Simulation summary

Task: estimate the PBEsol+D3 result for the (11-20) surface of corundum-type In2O3 (R-3c) (8.3 Å film).
Answer: theoretical bandgap energy 0.70 eV
In the lab, bulk In2O3 (corundum type, R-3c) shows a band gap of 3.0 eV (approximate).

Q: What does MACE-MPA-0 (machine-learned potential) give for Fe substituting for Sn (next to 3 S, 2 Se and 1 Te) in Sn4S3Se2Te3 (Cm) (1 in 8)?
A: The substitutional energy is -0.19 eV.

Q: What does HSE12s give for the (100) surface of CsCaBr3 (Cmcm) (6.4 Å film)?
A: The CBM depth below vacuum is 1.53 eV.

Task: estimate the r²SCAN result for P at the O position (6-fold site) in SrCu2O3 (Cmmm) (1/18 substitution).
Answer: lattice parameter a 3.973 Å, cell parameter along the b axis 11.54 Å, c-axis length 3.648 Å, average distance from the impurity site to the 2 nearest atoms 2.126 Å and relative change in volume per atom 5.714 %

Q: What does HISS give for SrMg2Rh2(100) (P4/mbm) (d_slab = 3.9 Å) (remark: doubtful)?
A: The E_vac − EF is 3.10 eV.

Q: What does r²SCAN give for a neutral Fe-on-Cu antisite in quadruple perovskite SrFe4Cu3O12 (Im-3) (supercell of 40 atoms) (remark: doubtful)?
A: The average outward displacement of the defect's nearest neighbors is -0.001 Å and the maximum host-atom displacement Δr_max is 0.118 Å.

Q: What does HSE12s give for Sn at the Mg position in Mg2ZnGa9 (P4/mmm) (1/4 substitution)?
A: The average DOS within approximately ±0.4 eV of the Fermi level is 0.316 states/eV per atom.

Q: What does mBEEF give for the neutral N interstitial in BaSr (P6_3/mmc) (36-atom cell, Ba-rich growth conditions) (remark: doubtful: it includes the strain energy of another functional's geometry)?
A: The E_f is -1.46 eV.

Q: What does r²SCAN+D3(BJ)-ATM give for Sc2InAl2N5(010) (Imm2) (d_slab = 4.4 Å)?
A: The VBM depth below vacuum is 4.24 eV.

Q: What does r²SCAN give for the neutral S vacancy (site 4 of 4) in Mg3Pb4S7 (R-3m) (supercell of 42 atoms)?
A: The average outward displacement of the defect's nearest neighbors is 0.292 Å and the maximum host-atom displacement Δr_max is 0.348 Å.

Q: What does HSE give for the neutral O interstitial in Zn6S5Se (C222) (supercell of 24 atoms)?
A: The theoretical maximum gap around the Fermi energy is 2.915 eV and the theoretical energy gap between occupied and unoccupied states is 2.915 eV.

Task: estimate the MACE-MPA-0 (machine-learned potential) result for Ir4MgZnAl2 (I4/mmm).
Answer: Voigt–Reuss–Hill shear modulus 111.7 GPa, aggregate Young's modulus Y (VRH) 285.9 GPa, highest Gamma-point phonon wavenumber of the calculated cell 353.7 cm-1, mixing energy relative to Ir2ZnAl and Ir2MgAl in the P4/mmm structure -3.817 meV/atom, νH 0.279 and vL (polycrystal) 5.192 km s⁻¹

Task: estimate the HSE result for MgBeHg4S6 (Cm).
Answer: volume per atom 23.0 Å^3/atom

Task: estimate the r²SCAN+D3(BJ)-ATM result for Bi at the S position (next to 1 Mo and 2 Ti) in TiMo2S3Se3 (Cm) (1/9 substitution).
Answer: substitutional energy 2.32 eV

Q: What does r²SCAN give for Ti substituting for Hg in zinc-blende HgSe (F-43m) (1 in 16) (remark: doubtful: the moment doesn't fit the electron count, so bands are partly filled on this k-mesh)?
A: The net spin magnetization integrated over the cell is 1.048 Bohr magnetons and the largest local spin magnetic moment μ_spin is 0.937 Bohr magnetons.

Q: What does MACE-MPA-0 (machine-learned potential) give for Au at the Cu position (next to 3 Ca and 6 Mg) in CaMgCu (P31m) (1/18 substitution)?
A: The substitutional energy is -1.47 eV.